According to PET-MAD-S 1.6 (machine-learned potential), Al₆SbAs₅ (Cm) has a ΔHf of -0.26 eV atom⁻¹.
At the PBEsol level, Pb₂ZnBeN₄ (I4̄) shows a C44 of 93.72 GPa, a Voigt-Reuss-Hill Poisson ratio ν_VRH of 0.291, an isotropic aggregate VP of 5.068 km s⁻¹, a speed of sound (shear waves, polycrystal) of 2.750 km s⁻¹ and a ΘD (elastic) of 387.6 K.
At the PBEsol level, Hg₂Cd₃SeTe₄ (R3m) (-2.4% biaxial strain parallel to (101̄0), zero out-of-plane strain) shows a wavenumber of the lowest-lying optical phonon at the Brillouin zone centre (negative if imaginary) of 14.20 cm⁻¹.
At the MS-B86bl level, Ag₂ScSr (P4/mmm) (remark: doubtful: the average over energy may be far from the value at the Fermi level itself, and can even change the other way) shows a density of states N(E) averaged over approximately EF ± 0.2 eV of 0.814 states/eV per atom.